First-principles data

La3CdO in Imma by r2SCAN+rVV10 → elongation of the equilibrium shape 1, flatness of the equilibrium shape 1, share of the equilibrium shape on its main form of face 25 %, mean surface energy of the equilibrium shape 1.101 J/m², formation energy of a 5 nm particle -1.221 eV per atom, sphericity of the equilibrium shape 0.96
MnSn2 in I4/mcm by DFT-r2SCAN → elongation of the equilibrium shape 1, flatness of the equilibrium shape 1.01, mean surface energy of the equilibrium shape 0.72 J/m², formation energy of a 5 nm particle 0.134 eV per atom, sphericity of the equilibrium shape 0.95
orthorhombic Co2U3Ge7 in Cmmm, orthorhombic by DFT-r2SCAN → elongation of the equilibrium shape 1.06, flatness of the equilibrium shape 1.085, mean surface energy of the equilibrium shape 1.15 J/m², formation energy of a 5 nm particle -0.225 eV per atom
tetragonal Hf2Si (dihafnium silicide) in I4/mcm, tetragonal by DFT-r2SCAN → elongation of the equilibrium shape 1, flatness of the equilibrium shape 1.04, mean surface energy of the equilibrium shape 2.303 J/m², formation energy of a 5 nm particle -0.455 eV per atom, sphericity of the equilibrium shape 0.96
trigonal BaSb2O6 (barium metaantimonate) in P-31m, trigonal by DFT-r2SCAN → elongation of the equilibrium shape 1, flatness of the equilibrium shape 1.29, mean surface energy of the equilibrium shape 0.88 J/m², formation energy of a 5 nm particle -1.961 eV per atom, sphericity of the equilibrium shape 0.92
monoclinic Dy5Se7 in C2/m, monoclinic by r2SCAN+rVV10 → elongation of the equilibrium shape 1.03, flatness of the equilibrium shape 1.09, share of the equilibrium shape on its main form of face 49 %, mean surface energy of the equilibrium shape 0.75 J/m², formation energy of a 5 nm particle -2.024 eV per atom, sphericity of the equilibrium shape 0.88
Y5Al3C4 in P4/mbm by DFT-r2SCAN → elongation of the equilibrium shape 1.03, flatness of the equilibrium shape 1, share of the equilibrium shape on its main form of face 34 %, mean surface energy of the equilibrium shape 1.478 J/m², formation energy of a 5 nm particle -0.320 eV per atom, sphericity of the equilibrium shape 0.95
hexagonal FeTc3Sc2 in P6_3/mmc, hexagonal by DFT-r2SCAN → elongation of the equilibrium shape 1, flatness of the equilibrium shape 1.05, share of the equilibrium shape on its main form of face 26 %, mean surface energy of the equilibrium shape 2.353 J/m², formation energy of a 5 nm particle 0.013 eV per atom, sphericity of the equilibrium shape 0.98
monoclinic ZnWO4 (zinc tungsten oxide) in P2/c, monoclinic by DFT-r2SCAN → elongation of the equilibrium shape 1.07, flatness of the equilibrium shape 1.72, share of the equilibrium shape on its main form of face 28 %, mean surface energy of the equilibrium shape 0.693 J/m², formation energy of a 5 nm particle -2.077 eV per atom, sphericity of the equilibrium shape 0.89
Zr2Ge in I4/mcm by r2SCAN+rVV10 → elongation of the equilibrium shape 1, flatness of the equilibrium shape 1.07, mean surface energy of the equilibrium shape 2.184 J/m², formation energy of a 5 nm particle -0.491 eV per atom, sphericity of the equilibrium shape 0.96
hexagonal GdSiB in P-6m2, hexagonal by r2SCAN+rVV10 → elongation of the equilibrium shape 1, flatness of the equilibrium shape 1.005, mean surface energy of the equilibrium shape 1.77 J/m², formation energy of a 5 nm particle -0.496 eV per atom, sphericity of the equilibrium shape 0.94
olivine-type Ca2SiSe4 by r2SCAN+rVV10 → elongation of the equilibrium shape 1.14, flatness of the equilibrium shape 1.07, share of the equilibrium shape on its main form of face 30 %, mean surface energy of the equilibrium shape 0.59 J/m², formation energy of a 5 nm particle -1.411 eV per atom, sphericity of the equilibrium shape 0.937